DFT results

Within DFT-PBEsol, MnFe (P4/mmm) (remark: doubtful) is found to have a density of states within about 0.2 eV of the Fermi energy of 1.503 states/eV per atom and a mean Fermi velocity ⟨vF⟩ of 3.208 10⁵ m/s.

TaMoSe4 (Cm) was studied in DFT (LDA), where its density of states within about 0.2 eV of the Fermi energy equals 0.584 states/eV per atom.

Within rVV10, rock-salt ZrN (Fm-3m) is found to have a density of states within about 0.2 eV of the Fermi energy of 0.340 states/eV per atom and a mean Fermi velocity ⟨vF⟩ of 9.986 10⁵ m/s.

Within DFT-r2SCAN, a (100) film of MoSi2 (about 8 Å thick) is found to have a density of states within about 0.2 eV of the Fermi energy of 0.540 states/eV per atom.